Simulation summary

InSn2Bi (I4/mmm) / r²SCAN+rVV10 / unscreened Drude ħω_p: 8.86 eV / unscreened plasma energy (minimum over polarisation directions): 8.64 eV / position of the lowest plasmon resonance: 13.40 eV / −ε_1/ε_2 at 633 nm: 2.4 / solar-weighted absorptance of an optically thick sample: 11 % / fraction of daylight transmitted by a 10-nm-thick film: 19 %
Ca3Pd8In (R3m) / DFT (r2SCAN) / unscreened Drude ħω_p: 3.19 eV / unscreened plasma energy (minimum over polarisation directions): 2.84 eV / position of the lowest plasmon resonance: 8.94 eV / −ε_1/ε_2 at 633 nm: 0.51 / solar-weighted absorptance of an optically thick sample: 36 % / fraction of daylight transmitted by a 10-nm-thick film: 29 %
In2AgSr (No. 63) / DFT (r2SCAN) / unscreened Drude ħω_p: 4.00 eV / unscreened plasma energy (minimum over polarisation directions): 3.57 eV / position of the lowest plasmon resonance: 10.90 eV / −ε_1/ε_2 at 633 nm: 0.14 / solar-weighted absorptance of an optically thick sample: 38 % / fraction of daylight transmitted by a 10-nm-thick film: 23 %
CuTi4N2 (No. 63) / DFT (r2SCAN) / unscreened Drude ħω_p: 3.01 eV / unscreened plasma energy (minimum over polarisation directions): 2.55 eV / position of the lowest plasmon resonance: 14.94 eV / solar-weighted absorptance of an optically thick sample: 45 % / fraction of daylight transmitted by a 10-nm-thick film: 26 % / spectral width of the hyperbolic regime: 0.00 eV
Pt4CaP2 (No. 136) / DFT (r2SCAN) / unscreened Drude ħω_p: 3.62 eV / unscreened plasma energy (minimum over polarisation directions): 3.57 eV / position of the lowest plasmon resonance: 16.90 eV / −ε_1/ε_2 at 633 nm: 0.20 / solar-weighted absorptance of an optically thick sample: 42 % / fraction of daylight transmitted by a 10-nm-thick film: 29 %
Ru2HfSc (No. 123) / DFT (r2SCAN) / unscreened Drude ħω_p: 6.28 eV / unscreened plasma energy (minimum over polarisation directions): 6.14 eV / position of the lowest plasmon resonance: 12.28 eV / solar-weighted absorptance of an optically thick sample: 45 % / fraction of daylight transmitted by a 10-nm-thick film: 25 % / spectral width of the hyperbolic regime: 0.00 eV
SnTa2Hf (No. 11) / DFT (r2SCAN) / unscreened Drude ħω_p: 3.85 eV / unscreened plasma energy (minimum over polarisation directions): 2.46 eV / position of the lowest plasmon resonance: 19.24 eV / solar-weighted absorptance of an optically thick sample: 45 % / fraction of daylight transmitted by a 10-nm-thick film: 24 % / spectral width of the hyperbolic regime: 0.00 eV
NbZrB3 (No. 63) / DFT (r2SCAN) / unscreened Drude ħω_p: 4.10 eV / unscreened plasma energy (minimum over polarisation directions): 3.81 eV / position of the lowest plasmon resonance: 21.77 eV / solar-weighted absorptance of an optically thick sample: 44 % / fraction of daylight transmitted by a 10-nm-thick film: 22 % / spectral width of the hyperbolic regime: 0.00 eV
TbS (Fm-3m) / DFT (r2SCAN) / unscreened Drude ħω_p: 7.06 eV / position of the lowest plasmon resonance: 3.03 eV / optical transparency window width ΔE above the plasmon: 0.00 eV / −ε_1/ε_2 at 633 nm: 5.0 / solar-weighted absorptance of an optically thick sample: 19 % / fraction of daylight transmitted by a 10-nm-thick film: 78 %
Zn2Au2Sc (No. 11) / DFT (r2SCAN) / unscreened Drude ħω_p: 4.45 eV / unscreened plasma energy (minimum over polarisation directions): 3.30 eV / position of the lowest plasmon resonance: 11.81 eV / −ε_1/ε_2 at 633 nm: 0.42 / solar-weighted absorptance of an optically thick sample: 36 % / fraction of daylight transmitted by a 10-nm-thick film: 24 %
Zn17Tm2 (No. 166) / DFT (r2SCAN) / unscreened Drude ħω_p: 4.51 eV / unscreened plasma energy (minimum over polarisation directions): 4.43 eV / position of the lowest plasmon resonance: 12.54 eV / −ε_1/ε_2 at 633 nm: 0.04 / solar-weighted absorptance of an optically thick sample: 34 % / fraction of daylight transmitted by a 10-nm-thick film: 14 %
Sn2Cu3Sr (No. 12) / DFT (r2SCAN) / unscreened Drude ħω_p: 4.23 eV / unscreened plasma energy (minimum over polarisation directions): 2.62 eV / position of the lowest plasmon resonance: 12.41 eV / −ε_1/ε_2 at 633 nm: 0.01 / solar-weighted absorptance of an optically thick sample: 43 % / fraction of daylight transmitted by a 10-nm-thick film: 31 %
Ga2Zn3Ca3 (No. 63) / DFT (r2SCAN) / unscreened Drude ħω_p: 3.55 eV / unscreened plasma energy (minimum over polarisation directions): 2.51 eV / position of the lowest plasmon resonance: 12.40 eV / −ε_1/ε_2 at 633 nm: 0.46 / solar-weighted absorptance of an optically thick sample: 38 % / fraction of daylight transmitted by a 10-nm-thick film: 28 %
BiAuPd4 (No. 12) / DFT (r2SCAN) / unscreened Drude ħω_p: 4.98 eV / unscreened plasma energy (minimum over polarisation directions): 4.20 eV / −ε_1/ε_2 at 633 nm: 0.51 / solar-weighted absorptance of an optically thick sample: 35 % / fraction of daylight transmitted by a 10-nm-thick film: 27 % / spectral width of the hyperbolic regime: 0.00 eV
Bi3Y8AsTe4 (No. 166) / r²SCAN+rVV10 / unscreened Drude ħω_p: 3.64 eV / unscreened plasma energy (minimum over polarisation directions): 3.59 eV / position of the lowest plasmon resonance: 15.57 eV / solar-weighted absorptance of an optically thick sample: 61 % / fraction of daylight transmitted by a 10-nm-thick film: 49 % / spectral width of the hyperbolic regime: 0.00 eV
Hg4Na2K (No. 139) / DFT (r2SCAN) / unscreened Drude ħω_p: 4.45 eV / unscreened plasma energy (minimum over polarisation directions): 3.29 eV / position of the lowest plasmon resonance: 2.22 eV / optical transparency window width ΔE above the plasmon: 0.00 eV / −ε_1/ε_2 at 633 nm: 0.87 / solar-weighted absorptance of an optically thick sample: 43 %
Hf3GeC (No. 63) / DFT (r2SCAN) / unscreened Drude ħω_p: 4.10 eV / unscreened plasma energy (minimum over polarisation directions): 3.26 eV / position of the lowest plasmon resonance: 19.11 eV / solar-weighted absorptance of an optically thick sample: 50 % / fraction of daylight transmitted by a 10-nm-thick film: 32 % / spectral width of the hyperbolic regime: 0.00 eV
GaRh4Sr2Sb3 (No. 115) / DFT (r2SCAN) / unscreened Drude ħω_p: 3.52 eV / unscreened plasma energy (minimum over polarisation directions): 2.88 eV / position of the lowest plasmon resonance: 13.57 eV / −ε_1/ε_2 at 633 nm: 0.27 / solar-weighted absorptance of an optically thick sample: 41 % / fraction of daylight transmitted by a 10-nm-thick film: 37 %
GaMg (No. 51) / DFT (r2SCAN) / unscreened Drude ħω_p: 9.25 eV / unscreened plasma energy (minimum over polarisation directions): 8.63 eV / position of the lowest plasmon resonance: 13.24 eV / −ε_1/ε_2 at 633 nm: 1.8 / solar-weighted absorptance of an optically thick sample: 14 % / fraction of daylight transmitted by a 10-nm-thick film: 23 %
ZnCo3YB (No. 191) / DFT (r2SCAN) / unscreened Drude ħω_p: 3.62 eV / unscreened plasma energy (minimum over polarisation directions): 3.32 eV / position of the lowest plasmon resonance: 14.10 eV / −ε_1/ε_2 at 633 nm: 0.17 / solar-weighted absorptance of an optically thick sample: 42 % / fraction of daylight transmitted by a 10-nm-thick film: 28 %
AuCuNi (No. 63) / DFT (r2SCAN) / unscreened Drude ħω_p: 5.57 eV / unscreened plasma energy (minimum over polarisation directions): 5.51 eV / −ε_1/ε_2 at 633 nm: 0.42 / solar-weighted absorptance of an optically thick sample: 33 % / fraction of daylight transmitted by a 10-nm-thick film: 25 % / spectral width of the hyperbolic regime: 0.00 eV
Au4Ca3Sb2 (No. 12) / DFT (r2SCAN) / unscreened Drude ħω_p: 3.46 eV / unscreened plasma energy (minimum over polarisation directions): 0.85 eV / position of the lowest plasmon resonance: 11.42 eV / solar-weighted absorptance of an optically thick sample: 49 % / fraction of daylight transmitted by a 10-nm-thick film: 20 % / spectral width of the hyperbolic regime: 0.59 eV
AlHfIr2 (No. 139) / DFT (r2SCAN) / unscreened Drude ħω_p: 5.32 eV / unscreened plasma energy (minimum over polarisation directions): 1.33 eV / position of the lowest plasmon resonance: 20.11 eV / solar-weighted absorptance of an optically thick sample: 43 % / fraction of daylight transmitted by a 10-nm-thick film: 25 % / spectral width of the hyperbolic regime: 1.83 eV
Co2MoGa (P4/mmm) / DFT (r2SCAN) / unscreened Drude ħω_p: 4.61 eV / unscreened plasma energy (minimum over polarisation directions): 3.95 eV / position of the lowest plasmon resonance: 15.50 eV / solar-weighted absorptance of an optically thick sample: 41 % / fraction of daylight transmitted by a 10-nm-thick film: 20 % / spectral width of the hyperbolic regime: 0.00 eV